Relaxed structures from a DFT study of Zn on Al's site near the interface of amorphous Al2O3 on amorphous In3GaZn2O8

They can include metastable forms and reference structures, such as a clean host or a free molecule. Learned potentials proposed many of the starting structures, and made any amorphous part.

A periodic cell (Al103Ga20In60O316Zn41, net moment 1 μB), relaxed in HSE06:
540
Lattice="11 11 0 -11 11 0 0 0 26.1985" pbc="T T T"
O -3.416 9.536 0.223
O 0.311 10.051 0.205
O 0.318 21.061 0.226
In -2.912 3.545 0.274
O 7.521 9.393 0.263
In -2.705 14.512 0.382
O 5.529 7.121 0.62
In 2.602 3.72 0.676
O -5.472 7.405 0.676
In 2.632 14.78 0.657
Zn 6.88 11.141 0.761
Zn -4.066 11.266 0.794
Zn 3.537 11.3 0.766
Zn -7.396 11.351 0.751
O 6.003 14.069 0.999
O -1.735 16.166 1.037
Ga -5.234 5.572 1.062
In 3.452 7.409 1.097
In -1.599 9.067 1.074
Ga -5.244 16.254 1.081
In 3.434 18.546 1.102
O 1.297 18.723 1.135
In -1.613 20.1 1.083
O -1.645 4.902 1.229
O 1.304 7.753 1.173
O -4.983 14.197 1.166
O 3.925 16.278 1.386
In 0.119 17.009 1.401
O 3.897 5.18 1.471
In 0.216 5.969 1.54
Zn 0.099 13.403 1.609
Zn 0.127 2.393 1.686
O -1.778 13.248 1.712
O -1.785 2.604 1.763
O 3.279 9.649 1.75
O -7.747 9.704 1.77
O -7.692 13.013 1.939
O 3.315 13.021 1.899
Zn 1.336 9.682 1.955
Zn -9.684 9.764 1.966
O 1.097 14.969 2.264
O 1.087 3.943 2.396
O -1.472 7.404 2.368
O -5.115 11.123 2.434
O 5.874 11.109 2.427
O -1.536 18.504 2.412
O 8.894 10.606 2.523
O -2.113 10.447 2.605
O 0.892 11.776 2.58
O -10.135 11.776 2.661
In 5.394 13.127 2.709
Zn -2.508 16.724 2.733
O -4.427 5.729 2.755
Zn -2.493 5.704 2.831
In -5.627 13.114 2.786
O -4.439 16.66 2.776
O -7.083 7.275 3.146
O 3.92 7.255 3.158
Zn 4.142 16.175 3.405
Zn 4.128 5.146 3.453
Ga -0.649 11.075 3.507
Ga -8.629 12.539 3.517
Ga 2.381 12.529 3.477
Zn -2.101 13.698 3.541
In -6.728 9.448 3.587
In 4.278 9.427 3.573
Ga 10.32 11.044 3.6
O 0.59 17.486 3.602
Zn -2.114 2.753 3.658
O 0.606 6.49 3.676
O 0.26 9.419 3.655
O 0.25 20.414 3.656
O 7.18 12.963 3.924
O -3.813 12.951 3.959
O -1.53 15.482 4.032
O -1.531 4.513 4.129
Ga -0.773 7.733 4.119
In 7.261 10.707 4.137
O 4.794 14.509 4.107
Ga -0.778 18.71 4.116
O -4.862 8.945 4.228
O 6.158 8.928 4.2
In -3.72 10.698 4.164
O -6.247 14.482 4.201
Zn 2.358 7.09 4.341
O -7.445 11.343 4.311
O 3.548 11.333 4.288
In 0.674 15.421 4.3
Zn 2.333 18.089 4.301
In 0.685 4.415 4.404
O -0.953 1.502 4.634
In -4.551 6.928 4.616
In 6.45 6.894 4.589
O -0.943 12.463 4.62
O 2.702 16.252 4.825
O 1.808 2.558 4.947
O 2.701 5.26 4.892
O 1.795 13.572 4.884
O -2.441 7.171 4.978
O -2.44 18.134 5.004
O -8.049 8.687 5.24
O 2.963 8.702 5.247
Zn 1.199 9.477 5.405
Zn 1.198 20.463 5.408
O 8.878 10.184 5.529
O -2.167 10.171 5.613
In -4.67 13.879 5.625
In 6.308 13.9 5.588
O -4.122 5.01 5.685
O -4.118 15.991 5.694
O -0.149 8.091 5.915
O -0.149 19.079 5.901
O -4.625 11.498 6.011
Zn 4.352 11.518 6.037
O 6.381 11.504 5.989
In -2.024 4.959 6.141
Zn -6.643 11.51 6.062
In -2.011 15.955 6.068
In 3.138 3.875 6.278
O -5.835 6.932 6.276
O 5.188 6.936 6.273
In 3.085 14.905 6.265
O 0.155 15.85 6.282
O 0.141 4.844 6.371
In -1.833 12.043 6.496
In 9.159 12.045 6.499
Zn 1.169 12.587 6.52
Zn 1.187 1.573 6.572
O -6.455 13.389 6.641
O 4.519 13.417 6.584
O -2.895 2.945 6.751
In -2.1 8.413 6.846
O -2.871 13.943 6.764
In -2.099 19.396 6.821
O -9.85 10.642 6.885
O 1.164 10.656 6.884
Zn 0.392 6.582 7.094
In -7.102 8.254 7.131
In 3.914 8.256 7.125
Zn 0.387 17.563 7.081
Zn -5.141 5.464 7.316
Zn -5.124 16.465 7.321
O -0.4 2.056 7.49
O -0.392 13.057 7.482
O -6.666 10.28 7.609
O 4.34 10.292 7.592
O -1.635 17.393 7.64
O -1.658 6.419 7.66
O 2.144 2.8 7.798
O 2.135 13.8 7.77
O 1.805 7.765 7.876
O 7.203 8.742 7.949
O 1.795 18.753 7.873
O -3.812 8.73 7.971
In -4.538 10.748 8.013
In 6.454 10.754 7.998
O 4.183 4.708 8.094
O 4.164 15.71 8.083
Ga 0.943 9.467 8.237
Ga 0.936 20.455 8.241
O 8.376 11.547 8.402
O -2.617 11.551 8.415
In -6.973 13.51 8.726
In 4.02 13.516 8.695
O -0.805 9.126 8.797
O -0.814 20.123 8.787
O -4.178 4.815 8.918
O 5.965 12.708 8.923
In -3.21 13.767 8.863
In 7.78 13.773 8.857
O -4.169 15.81 8.929
O -5.025 12.701 8.952
In 0.367 3.004 9.123
In 0.37 13.986 9.124
O -6.614 8.008 9.221
O 4.403 8.02 9.213
Zn -2.369 5.589 9.276
Zn -2.354 16.579 9.254
O -1.57 3.834 9.722
O -1.559 14.825 9.728
Zn 2.259 7.507 9.826
O -9.161 9.627 9.846
O 1.848 9.63 9.844
Zn 2.257 18.507 9.828
In -4.44 8.13 9.868
In 6.569 8.135 9.851
In -7.02 10.074 9.863
In 3.985 10.08 9.855
O -7.693 12.025 9.987
O 3.311 12.034 9.973
In 4.792 16.213 10.048
In 4.805 5.209 10.055
O -4.908 10.155 10.178
O 6.1 10.162 10.159
In -1.729 11.09 10.215
In 9.268 11.092 10.205
O -0.1 1.283 10.321
O -0.092 12.275 10.324
Ga -0.865 19.054 10.344
O 1.781 3.779 10.412
O -2.508 7.194 10.421
Ga -0.863 8.057 10.353
O 1.791 14.773 10.398
O -2.509 18.19 10.401
O 0.508 6.913 10.643
O 0.505 17.91 10.638
Zn -9.445 11.434 10.667
Zn 1.564 11.428 10.67
O -6.408 14.26 10.725
O 4.596 14.26 10.704
Zn -5.044 12.64 10.945
Zn 5.946 12.645 10.928
O -3.026 12.677 10.905
O 7.966 12.684 10.888
O 3.193 6.322 11.05
O -5.011 6.504 11.135
O 5.995 6.514 11.131
O 3.188 17.318 11.054
O -1.175 9.514 11.53
O -1.178 20.514 11.52
Ga -8.043 13.833 11.584
Ga 2.968 13.828 11.572
In -1.809 2.977 11.907
In 1.385 5.341 11.868
In -1.802 13.979 11.905
In 1.39 16.335 11.859
O -7.278 9.525 12.017
O 3.721 9.534 12.012
Zn -3.165 6.421 12.172
Zn -3.162 17.418 12.156
In -6.531 7.472 12.298
In 4.473 7.483 12.288
O -8.904 12.358 12.308
O 2.106 12.358 12.305
O -0.181 4 12.458
O -0.168 14.996 12.45
O -3.061 4.558 12.639
O -3.059 15.557 12.627
O -4.789 8.533 12.735
O 6.212 8.55 12.725
O -5.653 12.212 12.7
O 5.346 12.223 12.693
Zn -5.492 10.323 12.812
Zn 5.502 10.335 12.813
O 2.895 15.149 12.846
O 2.884 4.155 12.855
O -0.983 1.407 13.304
Ga -1.099 8.976 13.317
O -0.972 12.41 13.309
Ga -1.096 19.973 13.307
O -2.323 7.593 13.52
O -2.324 18.592 13.506
Ga 0.838 1.455 13.605
Ga 0.849 12.458 13.603
O 0.603 8.392 13.745
In -8.549 9.441 13.653
In 2.451 9.438 13.652
O 0.606 19.389 13.735
O 0.849 5.686 14.012
O 3.396 7.524 13.998
O 0.866 16.683 14.008
O 3.389 18.521 14.007
Al -0.058 4.222 14.187
Ga -5.095 13.031 14.217
Ga 5.898 13.035 14.217
Al -0.048 15.224 14.177
Al -3.498 4.213 14.311
O -5.328 14.874 14.252
O 5.668 14.878 14.261
Al -3.494 15.213 14.3
Zn 3.841 4.466 14.392
Zn 3.834 15.467 14.395
O -3.288 13.415 14.454
O 7.705 13.414 14.457
In -3.891 8.514 14.611
In 7.112 8.519 14.599
O -9.659 10.956 14.551
O 1.353 10.961 14.551
O -4.655 10.462 14.69
O 6.347 10.469 14.685
O 0.941 13.89 14.749
O 0.93 2.885 14.751
O -1.595 9.942 14.834
O 9.41 9.94 14.825
Al 0.718 7.1 14.958
Al 0.731 18.099 14.951
O -1.566 4.482 15.087
O -1.559 15.488 15.065
In -1.85 12.09 15.217
In 9.142 12.085 15.215
O -3.735 5.695 15.38
O -3.731 16.694 15.366
O -7.948 9.381 15.717
O 3.057 9.381 15.713
Al 3.624 7.63 15.847
O 4.037 5.774 15.906
O -0.819 7.263 15.875
Al -7.379 7.634 15.855
O 5.611 7.68 15.942
O -5.748 12.577 15.938
O 5.243 12.575 15.939
O 4.032 16.774 15.914
O -0.812 18.264 15.858
Al -2.049 5.975 15.981
O -5.397 7.681 15.95
Al -2.043 16.977 15.959
O 1.905 6.885 16.206
O 1.904 17.888 16.214
O 3.006 3.535 16.278
Al -1.255 8.972 16.317
Al -9.185 10.529 16.257
Al 1.821 10.531 16.256
Al -4.854 11.069 16.308
Al 6.144 11.07 16.305
O 3.004 14.537 16.29
Al -1.247 19.969 16.306
Al -5.254 5.859 16.408
Al 5.753 5.859 16.398
Al 1.215 2.647 16.523
Al 1.221 13.655 16.518
O -2.943 8.479 16.631
O 8.065 8.477 16.617
O -0.626 2.069 16.685
Al 2.357 5.198 16.687
O -0.617 13.079 16.689
Al 2.362 16.204 16.702
O -3.17 11.417 16.788
O 7.825 11.413 16.79
O 0.28 9.73 16.917
O -8.944 12.144 16.862
O 2.051 12.149 16.87
O 0.278 20.728 16.927
O 0.631 4.335 17.011
Al -6.466 13.879 16.954
Al 4.528 13.871 16.964
O 0.639 15.339 17.025
O -5.273 15.191 17.225
O 5.714 15.187 17.231
Al -1.237 3.6 17.368
O 5.487 9.849 17.391
O -5.517 9.853 17.397
Al -1.227 14.608 17.374
Al -4.488 8.278 17.498
Al 6.523 8.277 17.485
O -2.115 16.189 17.544
O -2.128 5.182 17.565
O 3.83 7.756 17.847
O -2.963 13.913 17.814
O 8.025 13.907 17.816
O -7.168 7.764 17.866
O -4.412 6.419 17.971
O -4.393 17.417 17.961
Al -3.761 4.469 18.121
Al -3.742 15.48 18.11
O -8.425 10.273 18.209
O 2.577 10.267 18.198
Al -6.933 9.418 18.34
Al 4.067 9.407 18.323
Al -3.095 12.26 18.335
Al 7.901 12.253 18.34
O 2.52 5.319 18.434
O -6.812 13.052 18.446
O 4.185 13.043 18.46
O 2.527 16.325 18.452
Al 0.819 9.637 18.653
Al -8.471 12.15 18.698
Al 2.521 12.144 18.701
Al 0.819 20.642 18.666
O 1.405 2.59 18.751
O 1.416 13.602 18.774
Al 2.677 6.976 18.932
Al 2.687 17.983 18.956
Al 1.082 4.391 19.076
O 1.3 8.02 19.149
O -4.548 11.644 19.145
Al 1.085 15.399 19.081
O -0.81 3.519 19.161
O 6.79 8.557 19.236
O -0.869 9.125 19.247
O 6.448 11.643 19.154
O -0.805 14.526 19.171
O 1.31 19.027 19.165
O -4.229 8.557 19.253
O -1.682 11.919 19.348
O -0.865 20.121 19.263
O 0.019 5.78 19.445
O 9.313 11.911 19.351
O 0.024 16.787 19.449
Al -0.131 1.876 19.516
O -10.232 11.23 19.546
O 0.779 11.238 19.521
Al -0.126 12.882 19.513
Al -3.831 6.825 19.7
Al -3.811 17.831 19.69
O -3.559 4.775 19.872
Al -1.603 5.073 19.912
Al -0.371 7.466 19.895
O -3.516 15.779 19.863
Al -1.585 16.074 19.941
Al -0.359 18.472 19.906
O -2.112 6.843 19.984
Al -5.943 12.585 19.954
Al 5.049 12.579 19.973
O -2.098 17.843 20.027
O -6.504 9.406 20.134
O 4.493 9.384 20.114
Al -1.543 10.386 20.237
Al 9.456 10.385 20.249
Al -4.653 10.034 20.276
Al 6.343 10.019 20.266
O -7.669 11.925 20.385
O 3.302 11.912 20.397
O 3.405 6.799 20.522
O 3.414 17.811 20.551
O 1.838 4.312 20.852
O -5.092 6.43 20.912
O 5.902 6.419 20.863
O -5.106 13.88 20.946
O 1.828 15.344 20.898
O 7.94 10.23 21.036
O -3.054 10.255 21.037
O 5.861 13.861 21.003
O 0.429 1.934 21.245
O 0.44 12.929 21.246
Al -6.202 7.819 21.292
Al 4.786 7.791 21.27
Al -4.898 15.673 21.317
Al 3.758 10.504 21.445
Al 0.95 11.213 21.416
O -5.448 11.419 21.367
O 5.521 11.386 21.355
Al 6.105 15.664 21.354
O 2.051 9.827 21.52
O -8.95 9.862 21.545
Al -7.239 10.536 21.463
Al -10.081 11.224 21.457
O -1.272 4.687 21.591
Al 2.902 5.513 21.615
O 0.092 7.468 21.612
O -1.179 15.665 21.62
O 0.121 18.467 21.619
O -0.6 10.446 21.696
O 10.376 10.436 21.728
Al 2.917 16.535 21.655
O 6.127 8.812 21.929
O -4.865 8.852 21.954
Al 1.32 3.147 22.079
Al 1.358 14.12 22.075
O 4.326 4.595 22.195
Al -4.511 12.738 22.278
Al 6.484 12.659 22.314
O 4.326 15.617 22.255
Al 1.657 8.163 22.37
Al 1.661 19.193 22.387
Al 0.035 5.775 22.498
Al 0.081 16.787 22.509
O 3.592 8.25 22.579
O -7.41 8.298 22.581
Al -3.471 9.632 22.63
Al 7.519 9.582 22.618
O -2.851 13.332 22.681
O 8.132 13.272 22.665
O 1.839 6.335 22.757
O -3.846 15.867 22.821
O 1.847 17.341 22.8
O -3.893 4.869 22.896
Al -2.207 4.167 22.999
O 2.736 13.415 23.001
O -8.299 13.472 23.034
Al -2.193 15.131 22.973
O 0.539 4.141 23.225
O 3.924 10.895 23.257
O -7.055 10.981 23.256
O 0.625 15.067 23.322
O -2.035 8.971 23.419
Al -0.55 10.041 23.392
O 0.98 11.418 23.399
O -10.028 11.451 23.413
Al -0.595 21.032 23.425
O 6.929 11.037 23.516
O -3.984 11.139 23.545
Al -6.894 14.431 23.521
Al 4.122 14.391 23.514
O -2.068 19.918 23.456
O -1.317 5.938 23.704
O -5.45 13.397 23.672
O 5.553 13.361 23.703
O -1.22 16.912 23.744
O 0.71 8.816 23.853
Al 2.607 11.848 23.855
Al -8.402 11.891 23.857
O 0.696 19.838 23.857
O 4.942 6.359 24.117
O -6.054 6.499 24.182
Al 4.066 7.82 24.204
Al -6.909 7.978 24.22
Al -2.492 12.505 24.231
Al -4.492 16.73 24.239
Al -4.483 5.869 24.255
Al 5.348 10.683 24.281
Al -5.625 10.902 24.307
Al 8.573 12.583 24.257
Al -1.803 7.456 24.357
Al -1.803 18.398 24.399
O -1.191 11.341 24.54
O -1.83 3.354 24.61
O 9.809 11.338 24.569
O -1.661 14.383 24.592
O -3.514 7.278 24.767
O 5.322 9.006 24.792
O -5.677 9.199 24.783
O -3.493 18.088 24.823
Zn 0.082 3.937 25.05
Al 0.081 14.819 24.954
O 3.987 14.321 25.298
O -6.989 14.397 25.309
Al 0.513 0.599 25.382
O 2.758 7.992 25.354
Al 0.489 11.584 25.353
O 2.764 19.106 25.351
O -8.659 11.548 25.521
O 2.305 11.582 25.527
Al 0.963 8.379 25.619
O 7.43 12.675 25.638
O -3.545 12.809 25.639
Al 5.575 13.354 25.573
Al -5.309 13.63 25.59
O -4.412 15.578 25.582
Al 0.961 19.432 25.618
O -4.314 4.952 25.757
O -0.799 7.763 25.768
Al 6.49 8.154 25.814
Al -4.5 8.346 25.783
O 5.117 11.607 25.79
O -5.819 11.805 25.83
O 0.427 13.301 25.847
O -0.791 18.786 25.784
O 0.47 2.241 26.014
O 1.032 15.911 25.972
O 1.202 5.071 26.131
